Computed values

Calculations on the reaction N-H* + MoO2Cl2 → N-MoO2Cl* + HCl at a full inhibitor layer of hexafluoroacetylacetone (enol) (bound by Hhfac + NH2* → C5HO2F6* + NH3; 1.7 per nm²), less one molecule per cell, on a-Si₃N₄ surface bearing 4.3 NH₂ groups and 4.3 NH groups per nm² (cell footprint 1.16 nm²) with r2SCAN+rVV10 (remark: not checked against measurements; from a constrained structure, not a true saddle; its edge-sharing tetrahedra may be unusually reactive; one patch of a glass that a learned potential made; the slab has a lower form) yield a transition-state energy relative to the separated reactants of -0.07 eV and a ΔE‡ (from the adsorbed state) of 1.13 eV.
With optB88-vdW//r2SCAN+rVV10, we obtain for the reaction [C4H9S]* + AlMe2(OiPr) → Me* + [C4H9S]AlMe(OiPr) (AlMe2(OiPr) = isopropoxodimethylaluminium) at a full inhibitor layer of butanethiol (bound by BuSH → C4H9S* + ½ H2; 5.7 per nm²) on bare Ru(0001) (1.57 nm² cell) (remark: not checked against measurements; from a constrained structure, not a true saddle) a transition-state energy relative to the separated reactants of 1.80 eV and a ΔE‡ (from the adsorbed state) of 2.38 eV.
Calculations on the reaction MoOF4 → MoF4* + O* on bare W(110) (1.13 nm² cell) with rev-vdW-DF2//r2SCAN+rVV10 (remark: r2SCAN+rVV10 missed its lab check on barriers; a higher saddle may lie on the way) yield a transition-state energy relative to the separated reactants of -3.59 eV and a largest barrier from a minimum on the path itself of 0.13 eV.
Calculations on the reaction P-O + H2 → P-H + H-O of one molecule with one P-O bond in phosphosilicate glass with one P to eight Si (modelled as Si32P4O74) (at one 1.58 Å bond picked for a low transition state, with the attacked P bonded to 4 O, and the leaving O to 1 P and 1 Si at an angle of 143° to the bond) with r2SCAN+rVV10 (remark: barely checked against measurements; the glass is a bond-switching model; probably about 0.2 eV too low, to judge by coupled cluster on molecules; the highest of 2 saddles; the H passes by way of another atom; a higher saddle may lie on the way) yield a TS energy (relative to the isolated molecule and bare glass) of 2.05 eV and an activation energy Ea from the lowest-energy pre-reaction state at the bond of 2.07 eV.